DFT results

When Tl2H2Se (C2/m) is calculated with r²SCAN+rVV10, the calculated energy gap is 1.0 eV.
When Hf₅Si₄ (P4₁2₁2, #92) is calculated with r2SCAN (remark: metallic, and in good metals electrons carry most of the heat), the ratio of bulk to shear moduli (K/G) is 1.61, the speed of sound (longitudinal) is 5.16 km s⁻¹, the transverse wave speed c_T is 3.01 km s⁻¹, the Debye velocity is 3.34 km s⁻¹, the Debye temp. is 382 K and the minimum lattice thermal conductivity κ_min is 0.92 W/m·K.
We ran r2SCAN on IrPt₄ (R3̄m, #166) and found that its Ir 5d projected DOS at the Fermi level (states/eV per Ir atom) is 1.69 and its Pt 5d projected DOS at the Fermi level (states/eV per Pt atom) is 1.47.
We ran r2SCAN on ordered VW₂.₅Mo₂.₅ (C2/m, #12) and found that its elastic shear modulus is 128 GPa, its elastic modulus (E) is 334 GPa, its Poisson ratio is 0.30, its mass per unit volume is 13.5 g/cm³, its bulk modulus is 281 GPa and its universal anisotropy is 0.18.